First-principles data

Formula, Space group, Case, Functional, Remark, Manganese-55 quadrupolar coupling constant [MHz]
wurtzite GaN, P63mc, "Mn on Ga's site next to interstitial Li, charge 0, spin 5/2, about Cs symmetry, nucleus: Mn with 4 N at 1.99 to 2.15 Å and 1 Li at 2.31 Å, part of the defect and with the most spin", DD-PBE0 on HSE06 geometries, not checked against measurements, -42.9